First-principles data

compound; case; functional; remark; harmonic normal-mode frequency [cm⁻¹]
α-cristobalite SiO2(101) with 4.9 single silanols per nm²; "band of the skeletal bend at Mo bonded to three N and O (mixed with the Mo-N stretch of N bonded to C and Mo; skeletal bend at C bonded to three C and N; the higher in wavenumber of 2 such; one mode per cell) at the reacting site after the step O-H* + Mo(NtBu)2(NMe2)2 → O-Mo(NtBu)2(NMe2)* + HNMe2, 1.6 nm² cell"; DFT (PBEsol); "such values missed their lab check in r2SCAN+rVV10; the product may have lower forms"; 624